formula	space group	case	theory	result
wurtzite GaN	P63mc, No. 186	In_Ga–B_Ga complex, charge +1, spin 1/2, about C1 symmetry, nucleus: Ga with 4 N at 1.93 to 1.95 Å, 1.93 Å from the atom with the most spin, the lower in isotropic coupling's size of 2 such	hybrid DFT (HSE06)	e²qQ/h for ⁶⁹Ga 12.7 MHz; asymmetry parameter of the electric-field-gradient (EFG) tensor 0.04; site spin magnetisation (Voronoi-cell integration) -0.005 electrons; s contribution to the site's PAW-sphere spin magnetisation -0.006 electrons; atomic p spin population ρp (PAW sphere) -0.011 electrons; d-orbital spin population in the atom's PAW sphere 0.009 electrons
beta-Ga2O3	-	Fe_Ga–C_O complex, charge +3, spin 2, on the Ga site with 6 O at a mean 2.00 Å and the O site with 3 Ga at a mean 1.87 Å, about Cs symmetry, nucleus: Ga with 3 O at 1.82 to 1.91 Å, 2.64 Å from the atom with the most spin, mean of 2 alike	DD-PBE0 on HSE06 geometries	e²qQ/h for ⁶⁹Ga -24.1 MHz; site spin magnetisation (Voronoi-cell integration) 0.008 electrons